Simulation summary

## Si atom adsorbed on the Si-terminated C49-ZrSi2(130) surface, non-reconstructed surface, lowest-γ termination
DFT (r2SCAN) results
remark: not checked against measurements; a lower path may exist; this ideal face wouldn't be stable in equilibrium
Vineyard frequency prefactor, [001] crossing hop: 210 THz
imaginary frequency of the transition state across [001] (absolute value): 3.6 THz

## antipolar orthorhombic (Pbca) ZrO2 with Al on 12.5% of the cation sites and compensating vacancies on 3.12% of the O sites, clamped to the polar phase's (111) plane at 0% biaxial strain, in its own lowest orientation, one quasi-random Zr28Al4O62 cell
DFT (r2SCAN) results
remark: not checked against measurements; the polar phase is strongly distorted
relative energy (polar Pca2_1 film = 0): 41.6 meV per formula unit

## MoOCl4 adsorbed on Si-terminated Mo3Si(110) precovered with 17.7 Mo per nm², 1.35 nm² cell
RPBE//rev-vdW-DF2 results
remark: the same calculation in rev-vdW-DF2 missed its lab check on clean surfaces; an adsorbed state may be short-lived; it may split as it lands
adsorbate binding energy (negative = attractive): -5.83 eV
change in E_ads with respect to the pristine surface (positive = less strongly bound): -4.20 eV

## In-Zn-O in the amorphous phase (In:Zn at. ratio 1:3), O atom (bonded to 1 In and 3 Zn; 3.39 Å from the defect) at an O vacancy (charge 0; the missing O was bonded to 1 In and 3 Zn; nearest metals Zn at 1.6 Å, Zn at 1.8 Å, Zn at 1.8 Å, In at 2.6 Å and Zn at 3.1 Å)
HSE06 on r2SCAN geometries results
remark: such values missed their lab check; a learned potential made the glass
electric quadrupole coupling constant C_Q of the O-17 nucleus: -3.84 MHz

## the gas-phase dissociative electron attachment e⁻ + NbCl5(C2H4) → NbCl4(C2H4)⁻ + Cl
ωB97M-V//ωB97X-D3(BJ) results
remark: not checked against measurements
0 K thermochemical limit for the reaction: -0.30 eV

## amorphous Ga-Zn oxide (Ga:Zn = 1:5), Zn atom (bonded to 4 O at 1.93 to 2.03 Å) (the higher in coupling of 2 such), defect-free, quenched sample 3
LAK on r2SCAN geometries results
remark: such values missed their lab check; a learned potential made the glass
⁶⁷Zn quadrupole coupling constant (C_Q): 21.5 MHz

## Al2O3-covered 4H-SiC(0001), C atom (bonded to 1 H at 1.11 Å and 3 Si at 1.93 to 1.94 Å; bonded to the added H; 3.9 Å into the 4H-SiC from the interface at the Si face (0001) of 4H-SiC) at interstitial H (charge +1; 4.6 Å into the 4H-SiC from the interface at the Si face (0001) of 4H-SiC) in a stack
HSE06 ΔSCF results
remark: atoms' shifts narrowly missed their lab check; one small model of the interface
C 1s core-level shift relative to the mean binding energy inside defect-free 4H-SiC: 1.53 eV

## gadolinium-doped GaN, hexagonal BN-like polymorph with planarity enforced, 33.3% cation-site doping, Ga32Gd16N48 SQS supercell, one configuration, coherent with wurtzite (0001) at +3% biaxial strain
r2SCAN+rVV10 results
average AIM (Bader) charge of Ga: 1.61 e
average AIM (Bader) charge of Gd: 1.89 e
average AIM (Bader) charge of N: -1.71 e

## rutile SnO2 [P42/mnm], pair made of a niobium-for-tin substitution and a tin vacancy, lowest-energy structure taken separately for each charge
DD-r2SCAN results
remark: the supercell may bias an open shell's anisotropy; not checked against measurements
algebraically smallest eigenvalue of Pij, the elastic dipole tensor, in the -2 charge state with EF at the valence-band edge (positive if the crystal expands): 1.7 eV
P2 (principal elastic dipole components ordered P1 ≤ P2 ≤ P3, positive = expansive), q = -2, EF = E_VBM: 6.9 eV
largest principal value of the elastic dipole tensor in charge state -2 with the Fermi level at the VBM (positive for lattice expansion): 15.1 eV

## hydroxylated wurtzite ZnO(10-10), with 3.0 terminal OH, 3.0 bridging OH and 3.0 H2O per nm², Cl atom (in ClH2Si; bonded to Si) of the adsorbed product of the step O-H* + SiH2Cl2 → O-SiH2Cl* + HCl, coverage 0.75 per nm²
HSE06 ΔSCF on r2SCAN+rVV10 geometries results
remark: not checked against measurements; the product may have lower forms
Cl 2p3/2 binding energy minus that of Cl bonded to Si in gaseous SiH2Cl2: -1.89 eV

## aqueous [Mn(C2H3N3)2(H2O)4]²⁺, octahedral, sextet, ligand bound by 2 ring N, protonated at ring N ×2; ligand, in any protonation state: 1,2,4-triazole
B3LYP-D4/C-PCM with 12 explicit outer waters results
average Mn–N bond distance to the ligand ring: 2.233 angstrom
d_avg(Mn–OH₂): 2.247 angstrom
nHB donated to outer-shell waters: 9
number of hydrogen bonds donated to the solute by outer-shell water molecules: 4

## α-Al2O3 [R-3c], pair made of a calcium-for-aluminum substitution and a zirconium-for-aluminum substitution, charge +2, spin 1, about C1 symmetry, nucleus: O with 3 Al at 1.87 to 1.94 Å, 1 O at 2.13 Å and 1 Ca at 2.14 Å, 2.13 Å from the atom with the most spin
r2SCAN on HSE06 geometries results
electric quadrupole interaction constant eQV_zz/h of O-17: -6.18 MHz
net spin within the atom's Voronoi cell: 0.413 electrons

## fluorinated monoclinic HfO2(-111), with 18.3 F per nm², surface Hf atom (bonded to 3 O and 4 F, and to C of the adsorbate; 2.2 Å below the adsorbate-free surface's top heavy atom) beside intact adsorbed InMe3, coverage 0.76 per nm²
r2SCAN ΔSCF on r2SCAN+rVV10 geometries results
remark: its lab check passed, but had no case like this; the surface is metastable, as it has a lower form; partly dissociated, with a bond stretched by over 18%; its calibration, in a metal, may not carry over; at best metastable, as a reacted form is lower; a bond of the surface opens; less sure for a transition metal in a compound
binding energy Eb of the hafnium 4f7/2 level with respect to the vacuum level of the surface without adsorbates (calibrated to one measured line): 24.27 eV

## Ni(cyclo[CCHCHCHCH])(NO) adsorbed on Ni-terminated δ-Ni2Si(100) (axes b < a < c) precovered with 15.3 Si per nm², slab area 1.05 × 10⁻¹⁴ cm² per cell
rev-vdW-DF2 results
remark: this method missed its lab check on clean surfaces; the surface itself rearranges; an adsorbed state may be short-lived
formation energy relative to Ni(s), CH4(g), NH3(g), H2O(g) and H2(g): 6.68 eV

## RhCl(CO)2(a) → RhCl(CO)(a) + CO(a) on aluminum-precovered rhodium (211) at 5.6 Al nm⁻², in-plane cell area 1.07 nm²
RPBE//rev-vdW-DF2 results
remark: a ligand is bound by another atom than usual; an adsorbed state may be short-lived; it may split as it lands
ETS − EIS, with the adsorbed reactant as initial state: 0.04 eV

## InAlP2 (P-4m2) doped with zinc to 6.8×10²⁰ cm⁻³ (6.25% of the indium sites), ordered alloy supercell, periodic charge-neutral doping, pristine r2SCAN lattice constants, SOC not included
HSE06 on r2SCAN geometries results
remark: this method missed its lab check
optical effective mass along c of the undoped host in the rigid-band approximation at the same hole concentration: 0.710 m_e
conductivity effective mass perpendicular to c for the undoped host with rigid bands at the same hole concentration: 0.606 m_e